{"formula": "tetragonal BaSr2CdSb2O", "sg": "I4mm", "xc": "v2-sregTM", "computed electronic band gap [eV]": 0.00}